[PBEsol] In5Ga2P5As2 (R3m), -1.5% biaxial strain in the (0001) plane: volume = 24 A^3/atom
[HSE06] Ag4InSn (Amm2): volume = 20 A^3/atom